Q: What does r2SCAN-L give for orthorhombic AgSe3SrY (space group Cmcm)?
A: The hole effective mass m_h* harmonically averaged over directions is 0.498 m₀.

Task: estimate the LDA result for tetragonal I5In4Rb (space group I4/m).
Answer: hole effective mass m_h* harmonically averaged over directions 0.405 m₀

Q: What does PBEsol give for monoclinic ordered In0.25Ga0.25Al0.5As0.5Sb0.5 (space group P2) (remark: doubtful: the gap is so narrow that the bands may be inverted)?
A: The hole effective mass m_h* harmonically averaged over directions is 0.083 m₀.

Task: estimate the r²SCAN result for rhombohedral MnO3Si (space group R-3) (remark: doubtful).
Answer: hole effective mass m_h* harmonically averaged over directions 4.488 m₀